At the r²SCAN level, Al3Ru2Nb [P4/mmm, no. 123] (strained +3.38% in shear between [001] and [100]) shows a calculated band gap of 0.00 eV. According to HSE06+D3(BJ), Bi2Sc2Sb2Te9 [Cm, no. 8] (external pressure of 1 GPa) has a calculated band gap of 0.90 eV.